Simulation summary

We ran DFT-PBE on ordered Ga$_{0.5}$Al$_{0.5}$N (No. 166) (+0.8% uniaxial strain along [0001]) and found that its volume is 9.1 Å³ per atom.

We ran DFT-PBEsol on CaPd$_2$P$_2$ (No. 139) (remark: without LO-TO splitting) and found that its highest zone-center phonon frequency is 449 cm⁻¹.

In experiments on unstrained GaAs (F-43m), the band gap is 1.42 eV (300 K, bulk). We ran PBE+D3 on zinc-blende GaAs (F-43m) (+1.5% shear strain between [110] and [001]) and found that its computed smallest direct gap is 0.207 eV.

When ordered Si$_{0.5}$Ge$_{0.25}$Sn$_{0.25}$ (No. 42) (-1.5% uniaxial strain along [010]) is calculated with DFT-r2SCAN, the longest distance from Si to its first shell of neighbours is 2.620 Å and the mean transverse strain is 0.390 %.